SiN:H (Si-rich, amorphous, H content 13 at.%, model Si52N56H16), reaction Si-N + NH3 → Si-NH2 + H-N of one molecule with one Si-N bond, at one 1.75 Å bond picked as typical, with the attacked Si bonded to 4 N, and the leaving N to 3 Si at angles of 118° and 127° to the bond | rev-vdW-DF2 on r2SCAN+rVV10 geometries (remark: barely checked against measurements; the glass is a bond-switching model; probably about 0.2 eV too low, to judge by coupled cluster on molecules; the attacked bond doesn't fully break; a higher saddle may lie on the way) | transition state energy E_TS (referenced to the free gas and pristine glass): 2.53 eV | activation energy relative to the molecule's lowest-energy state next to the bond: 3.08 eV